{"compound": "CaSnF6", "space_group": "R-3", "system": "point defect Sb_Sn, sublattice concentration 1/4", "method": "rSCAN", "remark": "doubtful: it includes the strain energy of another functional's geometry", "substitution energy [eV]": 2.17}
{"compound": "WMo3S8", "space_group": "Pmm2", "system": "Re substituting for Mo (site 3 of 3), 1 in 6", "method": "LDA", "remark": "doubtful: it includes the strain energy of another functional's geometry", "substitution energy [eV]": 1.89}
{"compound": "Sn3S2Se4", "space_group": "P3m1", "system": "point defect Sb_Se (site 4 of 4), sublattice concentration 1/16", "method": "PBE+D3", "remark": "doubtful: it includes the strain energy of another functional's geometry", "substitution energy [eV]": 1.43}
{"compound": "Hf4CrN5", "space_group": "I4/m", "system": "point defect P_N (next to 2 Cr and 4 Hf), sublattice concentration 1/15", "method": "PBEsol", "substitution energy [eV]": 3.04}
{"compound": "fluorite-type cobalt disilicide", "space_group": "Fm-3m", "system": "point defect Al_Si, sublattice concentration 1/16", "method": "rev-vdW-DF2", "remark": "doubtful: it includes the strain energy of another functional's geometry", "substitution energy [eV]": -0.08}
{"compound": "bcc indium", "system": "point defect Bi_In, sublattice concentration 1/32", "method": "r2SCAN", "substitution energy [eV]": 0.14}
{"compound": "Si5GeN8", "space_group": "Cc", "system": "point defect C_N (site 8 of 8), sublattice concentration 1/16", "method": "AM05", "remark": "doubtful: it includes the strain energy of another functional's geometry", "substitution energy [eV]": 4.04}
{"compound": "AgTlSe", "space_group": "Pnma", "system": "Sb substituting for Se, 1 in 8", "method": "MACE-MPA-0 (machine-learned potential)", "remark": "doubtful: it relaxed to a cell whose proportions differ from the given one's by over 8%", "substitution energy [eV]": 1.16}
{"compound": "diamond cubic silicon", "system": "point defect Sb_Si, sublattice concentration 1/54", "method": "PET-MAD-S 1.6 (machine-learned potential)", "substitution energy [eV]": 0.64}
{"compound": "Zr3NbC4", "space_group": "R-3m", "system": "point defect S_C (next to 6 Zr), sublattice concentration 1/16", "method": "r2SCAN", "substitution energy [eV]": -0.82}
{"compound": "Ti2Ag", "space_group": "I4/mmm", "system": "point defect Zn_Ag, sublattice concentration 1/9", "method": "SevenNet-l3i5 (machine-learned potential)", "substitution energy [eV]": -0.20}
{"compound": "Ga7AlAs8", "space_group": "Pm", "system": "point defect N_As (site 1 of 6), sublattice concentration 1/16", "method": "PBEsol", "substitution energy [eV]": 0.78}
{"compound": "PdSeS", "space_group": "P2_1/c", "system": "point defect Sb_S, sublattice concentration 1/8", "method": "rVV10", "substitution energy [eV]": 0.04}
{"compound": "TaIrSi", "space_group": "Pnma", "system": "point defect Ni_Ir, sublattice concentration 1/8", "method": "PBEsol", "substitution energy [eV]": 0.46}
{"compound": "Ti4O5", "space_group": "I4/m", "system": "N substituting for O (5-fold site), 1 in 20", "method": "LDA", "remark": "doubtful: it includes the strain energy of another functional's geometry", "substitution energy [eV]": 1.39}
{"compound": "AuCu3-type LaTl3", "system": "point defect Cd_Tl, sublattice concentration 1/24", "method": "PET-MAD-S 1.6 (machine-learned potential)", "substitution energy [eV]": 0.14}
{"compound": "chalcopyrite-type ZGP", "system": "point defect Sn_P, sublattice concentration 1/16", "method": "PET-MAD-S 1.6+D3(BJ) (machine-learned potential)", "substitution energy [eV]": 1.80}
{"compound": "tetragonal palladium(II) sulfide", "system": "point defect P_S, sublattice concentration 1/16", "method": "PBE", "substitution energy [eV]": 0.71}
{"compound": "HfIr3", "space_group": "Pm-3m", "system": "point defect Ti_Hf, sublattice concentration 1/8", "method": "r2SCAN", "substitution energy [eV]": 0.48}
{"compound": "GeSi3", "space_group": "P-4m2", "system": "point defect P_Ge, sublattice concentration 1/8", "method": "MACE-MPA-0 (machine-learned potential)", "substitution energy [eV]": -0.12}
{"compound": "H4CoO2Cl2", "space_group": "C2/m", "system": "point defect Fe_Co, sublattice concentration 1/4", "method": "PBEsol", "substitution energy [eV]": -0.45}
{"compound": "GeSi2N4", "space_group": "Pm", "system": "point defect O_N (site 5 of 8), sublattice concentration 1/16", "method": "MACE-MPA-0 (machine-learned potential)", "substitution energy [eV]": -1.67}
{"compound": "Na3OCl", "space_group": "Pm-3m", "system": "point defect Se_Cl, sublattice concentration 1/8", "method": "PBEsol", "substitution energy [eV]": 2.48}
{"compound": "InGa2Al3N6", "space_group": "P1", "system": "point defect Mg_Ga (site 2 of 2), sublattice concentration 1/4", "method": "PBE+D3(BJ)", "remark": "doubtful: it includes the strain energy of another functional's geometry", "substitution energy [eV]": 1.14}